We ran HISS on In on Si's site with added H near the interface of SiO2 on Si(001) (model 3) (3.4 Å into the Si from interface 1) (remark: one site in one model; one charge is only metastable; the passivant doesn't stay bonded at the defect; its rebonding leaves an atom further out short of a bond; its depth differs with its charge; the same calculation in HSE06 missed its lab check) and found that its transition level above valence band of Si (0/-1) is 2.03 eV, its transition level above valence band of Si (0/-2) is 1.74 eV and its transition level above valence band of Si (-1/-2) is 1.44 eV.